{"compound": "MgCu4In", "space_group": "F-43m", "system": "aluminum replacing indium, 1 out of 4", "method": "DFT-r2SCAN", "substitution energy [eV]": -0.06}